Calculated properties

- B19 MoIr [Pmma]: r²SCAN energy of formation -0.34 eV/atom
- NaLiPtSn [F-43m]: r²SCAN energy of formation -0.47 eV/atom
- ZrIrSb [F-43m], no spin: r²SCAN energy of formation -1.11 eV/atom
- Rh3Se8 [R-3]: r²SCAN energy of formation -0.46 eV/atom
- NiCuSi [P6₃/mmc]: r²SCAN energy of formation -0.27 eV/atom
- Hg₂Zr₅N₄ [R3̄m]: r²SCAN energy of formation -1.45 eV/atom
- Cu₂HfBr₆ [R3̄]: r2SCAN+D4 energy of formation -1.00 eV/atom
- Cu2AlRhO4 [R-3m]: r²SCAN energy of formation -1.51 eV/atom